Computed values

## Mo(110) surface covered by half a monolayer of oxygen on triply coordinated sites in a (2×1) pattern, MoO2Cl2 adsorbed on a full inhibitor layer of (dimethylamino)trimethylsilane (bound by SiMe3(NMe2) → SiC3H9* + C2H6N*; 1.1 per nm²), less one molecule per cell,, 1.82 nm² cell, gas at 10 Pa
transition-state theory on r2SCAN+rVV10 results
remark: not checked against measurements; with estimated vibrations
base-10 logarithm of the equilibrium fractional coverage of the intact adsorbate at 400 °C, without reactions: 0.0

## clean Ru(0001) surface, HfCl4 adsorbed on a full inhibitor layer of (dimethylamino)dimethyl(octyl)silane (bound by SiMe2(nOct)(NMe2) → SiC12H28N* + ½ H2; 1.9 per nm²), less one molecule per cell,, 1.57 nm² cell, gas at 10 Pa
transition-state theory on rev-vdW-DF2//r2SCAN+rVV10 results
remark: not checked against measurements; it binds more strongly between the inhibitors; the reference layer relaxed to a lower form; with estimated vibrations
base-10 logarithm of the equilibrium fractional coverage of the intact adsorbate at 250 °C, without reactions: -9.5

## clean W(110) surface, trimethylaluminium adsorbed on a full inhibitor layer of butanethiol (bound by BuSH → C4H9S* + ½ H2; 6.1 per nm²), less one molecule per cell,, 1.48 nm² cell, gas at 10 Pa
transition-state theory on rev-vdW-DF2//r2SCAN+rVV10 results
remark: not checked against measurements; the reference layer relaxed to a lower form; with estimated vibrations
base-10 logarithm of the equilibrium fractional coverage of the intact adsorbate at 250 °C, without reactions: -8.9

## clean Cu(111) surface, (1-ethyl-1,4-cyclohexadiene)(ethylbenzene)ruthenium adsorbed on a full inhibitor layer of acetic acid (bound by AcOH → C2H3O2* + ½ H2; 6.7 per nm²), 1.48 nm² cell, gas at 10 Pa
transition-state theory on r2SCAN+rVV10 results
remark: not checked against measurements; with estimated vibrations
base-10 logarithm of the equilibrium fractional coverage of the intact adsorbate at 250 °C, without reactions: -10.2

## amorphous HfO2 with 6.7 OH per nm², tetrakis(dimethylamido)hafnium adsorbed on a full inhibitor layer of butyl(dimethylamino)dimethylsilane (bound by SiMe2(nBu)(NMe2) + H* → SiC6H15* + C2H7N; 2.5 per nm²), less one molecule per cell,, 1.19 nm² cell, gas at 10 Pa
transition-state theory on r2SCAN+rVV10 results
remark: not checked against measurements; one patch of a glass that a learned potential made; with estimated vibrations
base-10 logarithm of the equilibrium fractional coverage of the intact adsorbate at 250 °C, without reactions: -13.6

## H-terminated Si(100)-(2×1), one H per surface dimer atom, H2 adsorbed on a full inhibitor layer of butylphosphonic acid (bound by BuPO3H2 + H* → PC4H10O3* + H2; 5.1 per nm²), 1.18 nm² cell, gas at 10 Pa
transition-state theory on r2SCAN+rVV10 results
remark: this method missed its lab check on layers' densities and losses
base-10 logarithm of the equilibrium fractional coverage of the intact adsorbate at 250 °C, without reactions: -7.2

## clean TiN(100) surface, MoCl5 adsorbed on a full inhibitor layer of benzoic acid (bound by PhCOOH → C7H5O2* + ½ H2; 5.6 per nm²), 1.78 nm² cell, gas at 10 Pa
transition-state theory on optB88-vdW//r2SCAN+rVV10 results
remark: not checked against measurements; each molecule is taken to wait as the bound ion; the adsorbed precursor is ionized, so this holds only at about one per cell; with estimated vibrations
base-10 logarithm of the equilibrium fractional coverage of the intact adsorbate at 400 °C, without reactions: -0.1

## θ-TaN(0001) slab with a complete layer of NH sitting where the next N atoms would be, MoCl5 adsorbed, 0.89 nm² cell, gas at 10 Pa
transition-state theory on optB88-vdW//r2SCAN+rVV10 results
remark: not checked against measurements; crowded by its periodic images; includes a change of the surface's moments; its electronic state is in doubt; the adsorbed molecule is an ion
base-10 logarithm of the equilibrium fractional coverage of the intact adsorbate at 250 °C, without reactions: 0.0